Relaxed structures from a DFT study of La on Ti's site in a stack of monoclinic HfO2(010) between TiN(001) electrodes with 7.5 more O per nm²

They can include metastable forms and reference structures, such as a clean host or a free molecule. Learned potentials proposed many of the starting structures, and made any amorphous part.

A periodic cell (Hf56LaN60O128Ti59), relaxed in r2SCAN:
304
Lattice="10.59 0 0 3.6134 10.0883 0 0.1705 -0.6816 30.7804" pbc="T T T"
Ti 1.568 4.242 0.01
Ti 3.874 5.96 0.018
Ti 12.751 8.475 0.017
Ti 3.286 1.721 0.133
N 8.28 7.228 0.126
N 10.091 4.812 0.183
N 5.947 5.474 0.209
N 12.428 6.365 0.23
N 10.707 8.874 0.226
N 9.568 0.368 0.312
N 5.295 1.424 0.326
N 1.22 2.157 0.293
N 7.582 3.069 0.3
N 3.586 3.842 0.27
N 4.254 7.968 0.309
N 6.574 9.694 0.318
Ti 10.016 4.705 2.102
Ti 8.317 7.212 2.079
N 7.383 0.896 2.219
Ti 7.688 3 2.205
N 12.089 4.266 2.237
N 8.011 5.127 2.241
Ti 5.972 5.522 2.222
Ti 10.651 8.892 2.209
N 0.923 0.033 2.325
Ti 9.447 0.478 2.273
Ti 5.342 1.312 2.296
N 3.26 1.729 2.315
Ti 1.166 2.163 2.281
N 9.733 2.598 2.346
N 5.631 3.436 2.341
Ti 3.609 3.848 2.332
N 3.897 5.936 2.271
Ti 12.401 6.369 2.29
N 10.343 6.79 2.327
N 6.285 7.6 2.345
Ti 4.237 8.025 2.321
N 12.739 8.454 2.285
N 8.632 9.289 2.321
Ti 6.587 9.679 2.28
Ti 0.903 0.04 4.448
N 9.432 0.477 4.413
Ti 7.379 0.895 4.428
N 5.325 1.312 4.444
Ti 3.275 1.726 4.419
N 1.2 2.159 4.413
Ti 9.721 2.608 4.416
N 7.691 3.006 4.44
Ti 5.653 3.418 4.439
N 3.57 3.839 4.424
Ti 12.069 4.281 4.388
N 10.044 4.687 4.406
Ti 8.018 5.097 4.434
N 5.963 5.516 4.425
Ti 3.898 5.947 4.428
N 12.405 6.367 4.424
Ti 10.341 6.784 4.41
N 8.318 7.191 4.428
N 4.211 8.035 4.444
Ti 12.704 8.454 4.407
N 10.674 8.87 4.41
Ti 8.644 9.268 4.444
Ti 6.304 7.605 4.451
N 6.583 9.707 4.456
N 0.908 0.064 6.547
Ti 9.404 0.465 6.52
N 3.251 1.762 6.525
Ti 1.186 2.219 6.534
N 9.736 2.592 6.534
Ti 3.54 3.833 6.512
N 12.075 4.277 6.491
N 8.022 5.074 6.477
N 12.721 8.456 6.478
N 8.639 9.273 6.516
N 7.368 0.892 6.632
Ti 5.323 1.313 6.601
Ti 7.717 2.997 6.613
N 5.634 3.407 6.552
Ti 5.965 5.5 6.65
N 3.874 5.941 6.597
Ti 12.376 6.357 6.559
N 10.371 6.744 6.551
N 6.286 7.606 6.589
Ti 4.173 8.042 6.599
Ti 10.678 8.88 6.708
Ti 6.623 9.717 6.651
Ti 10.062 4.652 6.768
Ti 8.363 7.142 6.786
N 9.445 0.428 8.542
N 5.895 5.34 8.548
N 2.974 -0.155 8.595
N 5.232 1.456 8.569
N 1.166 2.212 8.555
N 3.486 3.902 8.571
N 8.489 6.876 8.624
N 4.012 8.116 8.566
N 10.822 8.812 8.578
Ti 0.846 0.14 8.699
N 7.72 2.989 8.675
N 10.097 4.576 8.749
N 12.398 6.366 8.67
Ti 3.741 5.846 8.765
Ti 5.654 3.411 8.886
Ti 7.505 0.9 9.014
Ti 3.115 1.94 9.143
Ti 12.74 8.42 9.246
Ti 9.793 2.507 9.338
Ti 10.351 6.8 9.276
La 6.26 7.584 9.418
Ti 12.083 4.119 9.494
Ti 4.767 -0.114 9.702
Ti 8.136 4.917 9.699
O 6.462 0.337 10.507
O 1 0.416 10.464
O 8.667 1.356 10.571
O 2.677 3.011 10.685
O 5.597 3.399 10.678
O 3.958 5.97 10.727
O 3.808 0.907 10.808
O 10.808 3.091 10.8
O 9.424 6.058 10.823
O 11.234 7.765 10.814
O 6.875 5.818 10.996
O 8.429 8.524 11.021
O 13.47 8.506 11.035
O 12.021 5.262 11.057
O 8.495 3.805 11.158
O 5.786 8.133 11.562
Hf 10.308 4.697 12.038
Hf 5.159 4.887 11.952
Hf 10.23 9.104 12.023
Hf 12.852 6.814 12.137
Hf 4.432 9.405 12.071
Hf 3.097 2.003 12.409
Hf 8.385 2.06 12.406
Hf 7.514 7.167 12.466
O 6.895 0.81 13.057
O 1.627 0.827 13.159
O 4.52 3.295 13.267
O 3.533 5.669 13.383
O 6.129 5.886 13.409
O 11.4 5.884 13.354
O 11.657 8.357 13.398
O 9.602 0.706 13.458
O 1.892 3.271 13.539
O 7.175 3.28 13.548
O 9.786 3.254 13.479
O 8.78 5.748 13.504
O 3.642 8.173 13.543
O 9.046 8.299 13.504
O 4.213 0.812 13.709
O 6.472 8.304 13.835
Hf 5.79 1.974 14.43
Hf 11.099 1.968 14.48
Hf 4.985 7.032 14.633
Hf 10.264 6.986 14.579
Hf 3.125 4.23 14.898
Hf 12.909 9.245 14.895
Hf 8.393 4.23 14.953
Hf 7.664 9.35 15.044
O 0.398 0.243 15.61
O 5.779 0.297 15.654
O 4.74 5.332 15.728
O 10.039 5.323 15.733
O 1.694 2.85 16.026
O 4.341 2.848 15.961
O 9.64 2.836 16.018
O 6.988 2.867 16.027
O 11.484 7.917 15.98
O 3.498 7.909 16.086
O 8.828 7.909 16.094
O 6.113 7.887 16.193
O 8.372 0.282 16.338
O 7.421 5.375 16.311
O 12.721 5.351 16.27
O 3.036 0.293 16.413
Hf 5.778 4.247 17.086
Hf 11.068 4.23 17.087
Hf 4.917 9.307 17.128
Hf 10.28 9.293 17.105
Hf 3.085 2.009 17.523
Hf 8.384 1.976 17.512
Hf 12.847 7.003 17.53
Hf 7.534 7.036 17.558
O 1.378 0.943 18.224
O 6.69 0.907 18.225
O 11.153 5.944 18.232
O 5.872 5.924 18.287
O 4.513 3.36 18.533
O 9.805 3.357 18.548
O 1.867 3.389 18.636
O 7.163 3.365 18.635
O 3.685 8.402 18.596
O 8.987 8.418 18.586
O 11.641 8.403 18.619
O 6.327 8.422 18.689
O 3.215 5.937 18.948
O 4.02 0.921 18.983
O 9.318 0.902 18.973
O 8.506 5.942 18.965
Hf 5.735 1.975 19.669
Hf 11.019 1.979 19.679
Hf 4.912 7.021 19.689
Hf 10.199 7.017 19.672
Hf 3.139 4.241 20.11
Hf 8.425 4.238 20.105
Hf 7.61 9.29 20.115
Hf 12.902 9.281 20.111
O 0.411 0.255 20.797
O 5.712 0.266 20.803
O 4.826 5.32 20.842
O 10.133 5.311 20.819
O 1.706 2.846 21.145
O 11.472 7.886 21.139
O 4.353 2.849 21.19
O 9.641 2.843 21.188
O 6.995 2.851 21.151
O 3.531 7.901 21.241
O 6.174 7.879 21.168
O 8.829 7.9 21.219
O 7.474 5.314 21.535
O 12.774 5.312 21.529
O 3.051 0.251 21.567
O 8.346 0.252 21.562
Hf 11.079 4.228 22.237
Hf 5.79 4.241 22.251
Hf 4.957 9.275 22.271
Hf 10.253 9.278 22.266
Hf 3.088 1.96 22.675
Hf 8.375 1.956 22.684
Hf 7.563 7.033 22.684
Hf 12.861 7.015 22.691
O 1.373 0.895 23.399
O 6.664 0.889 23.42
O 5.922 5.901 23.498
O 11.218 5.887 23.463
O 4.514 3.358 23.695
O 9.803 3.357 23.679
O 6.357 8.414 23.749
O 9 8.408 23.749
O 1.853 3.334 23.764
O 7.139 3.329 23.772
O 3.707 8.409 23.791
O 11.647 8.394 23.762
O 8.608 5.924 24.017
O 4.018 0.918 24.144
O 9.299 0.893 24.133
O 3.298 5.933 24.051
Hf 10.993 1.968 24.832
Hf 10.236 7.008 24.822
Hf 5.701 1.973 24.864
Hf 4.942 7.042 24.859
Hf 3.076 4.239 25.167
Hf 8.348 4.274 25.168
Hf 7.561 9.305 25.308
Hf 12.879 9.275 25.318
O 5.568 0.33 26.128
O 10.84 0.35 26.062
O 9.552 2.959 26.219
O 6.17 8.005 26.227
O 1.639 2.809 26.33
O 6.909 2.888 26.331
O 4.315 3.021 26.278
O 9.83 5.501 26.265
O 4.505 5.56 26.294
O 8.85 7.944 26.294
O 11.526 7.881 26.256
O 12.468 5.264 26.382
O 7.199 5.356 26.39
O 3.572 7.981 26.449
O 2.887 0.395 26.641
O 8.149 0.296 26.661
Hf 10.274 9.12 27.327
Hf 5.007 9.3 27.354
Hf 10.989 4.16 27.516
Hf 5.712 4.408 27.582
Hf 8.319 2.075 27.662
Hf 2.815 6.467 27.709
Hf 8.297 6.513 27.728
Hf 3.174 2.121 27.779
O 10.03 2.622 28.604
O 11.663 5.707 28.63
O 4.935 2.799 28.702
O 6.593 5.926 28.696
O 9.946 7.486 28.731
O 9.238 5.042 28.836
O 0.601 0.298 28.937
O 1.927 3.296 28.893
O 7.259 3.408 28.899
O 4.037 5.339 28.875
O 7.666 8.14 28.879
O 12.997 7.929 29.02
O 5.239 8.176 29.03
O 6.311 -0.167 29.106
O 3.283 0.738 29.167
O 8.523 0.776 29.203
Ti 10.216 1.404 30.039
Ti 10.573 6.127 30.119
Ti 6.412 7.068 30.227
Ti 8.871 8.597 30.201
Ti 5.768 2.817 30.446
Ti 8.204 4.34 30.405
Ti 4.793 9.282 30.536
Ti 7.476 0.286 30.668
